First-principles data

tungsten–bismuth neutral-atom pair in isolation, lowest-energy electronic solution found, classical scattering integral over the repulsive part of the pair potential, energy as E$_{CM}$
functional: scalar-relativistic PBE0
remark: not checked against measurements
momentum transfer cross-section σ$_{mt}$ at a collision energy of 100 eV: 6.13 Å²
momentum transfer cross-section σ$_{mt}$ at a collision energy of 300 eV: 3.98 Å²
momentum transfer cross-section σ$_{mt}$ at a collision energy of 1000 eV: 2.32 Å²
momentum transfer cross-section σ$_{mt}$ at a collision energy of 3000 eV: 1.35 Å²

molybdenum–barium neutral-atom pair in isolation, lowest-energy electronic solution found, classical scattering integral over the repulsive part of the pair potential, energy as E$_{CM}$
functional: scalar-relativistic PBE0
remark: not checked against measurements
momentum transfer cross-section σ$_{mt}$ at a collision energy of 100 eV: 5.48 Å²
momentum transfer cross-section σ$_{mt}$ at a collision energy of 300 eV: 3.54 Å²
momentum transfer cross-section σ$_{mt}$ at a collision energy of 1000 eV: 1.96 Å²
momentum transfer cross-section σ$_{mt}$ at a collision energy of 3000 eV: 1.06 Å²

an isolated pair of neutral Sb and Hf atoms, lowest electronic state found, classical scattering by the repulsive part of the potential, by centre-of-mass energy
functional: scalar-relativistic r2SCAN
remark: not checked against measurements
momentum transfer cross-section σ$_{mt}$ at a collision energy of 100 eV: 5.62 Å²
momentum transfer cross-section σ$_{mt}$ at a collision energy of 300 eV: 3.60 Å²
momentum transfer cross-section σ$_{mt}$ at a collision energy of 1000 eV: 2.05 Å²
momentum transfer cross-section σ$_{mt}$ at a collision energy of 3000 eV: 1.15 Å²

neon–sulfur neutral-atom pair in isolation, lowest-energy electronic solution found, classical scattering integral over the repulsive part of the pair potential, energy as E$_{CM}$
functional: scalar-relativistic r2SCAN
remark: not checked against measurements
momentum transfer cross-section σ$_{mt}$ at a collision energy of 100 eV: 2.22 Å²
momentum transfer cross-section σ$_{mt}$ at a collision energy of 300 eV: 1.29 Å²
momentum transfer cross-section σ$_{mt}$ at a collision energy of 1000 eV: 0.575 Å²
momentum transfer cross-section σ$_{mt}$ at a collision energy of 3000 eV: 0.228 Å²

rubidium–tin neutral-atom pair in isolation, lowest-energy electronic solution found, classical scattering integral over the repulsive part of the pair potential, energy as E$_{CM}$
functional: scalar-relativistic r2SCAN
remark: not checked against measurements
momentum transfer cross-section σ$_{mt}$ at a collision energy of 100 eV: 5.36 Å²
momentum transfer cross-section σ$_{mt}$ at a collision energy of 300 eV: 3.27 Å²
momentum transfer cross-section σ$_{mt}$ at a collision energy of 1000 eV: 1.81 Å²
momentum transfer cross-section σ$_{mt}$ at a collision energy of 3000 eV: 0.949 Å²

sodium–germanium neutral-atom pair in isolation, lowest-energy electronic solution found, classical scattering integral over the repulsive part of the pair potential, energy as E$_{CM}$
functional: scalar-relativistic CCSD(T)
remark: not checked against measurements
momentum transfer cross-section σ$_{mt}$ at a collision energy of 100 eV: 2.87 Å²
momentum transfer cross-section σ$_{mt}$ at a collision energy of 300 eV: 1.70 Å²
momentum transfer cross-section σ$_{mt}$ at a collision energy of 1000 eV: 0.817 Å²
momentum transfer cross-section σ$_{mt}$ at a collision energy of 3000 eV: 0.372 Å²

an isolated pair of neutral Si and Fe atoms, lowest electronic state found, classical scattering by the repulsive part of the potential, by centre-of-mass energy
functional: scalar-relativistic LDA
remark: not checked against measurements
momentum transfer cross-section σ$_{mt}$ at a collision energy of 100 eV: 2.81 Å²
momentum transfer cross-section σ$_{mt}$ at a collision energy of 300 eV: 1.72 Å²
momentum transfer cross-section σ$_{mt}$ at a collision energy of 1000 eV: 0.835 Å²
momentum transfer cross-section σ$_{mt}$ at a collision energy of 3000 eV: 0.382 Å²

bromine–yttrium neutral-atom pair in isolation, lowest-energy electronic solution found, classical scattering integral over the repulsive part of the pair potential, energy as E$_{CM}$
functional: scalar-relativistic ωB97M-V
remark: not checked against measurements
momentum transfer cross-section σ$_{mt}$ at a collision energy of 100 eV: 4.95 Å²
momentum transfer cross-section σ$_{mt}$ at a collision energy of 300 eV: 2.96 Å²
momentum transfer cross-section σ$_{mt}$ at a collision energy of 1000 eV: 1.53 Å²
momentum transfer cross-section σ$_{mt}$ at a collision energy of 3000 eV: 0.808 Å²